Simulation summary

| Compound | Space group | Functional | Shear modulus G [GPa] | Young's modulus of elasticity [GPa] |
|---|---|---|---|---|
| Cs<sub>3</sub>VO<sub>5</sub> | P2<sub>1</sub>2<sub>1</sub>2<sub>1</sub>, #19 | r²SCAN | 8 | 23 |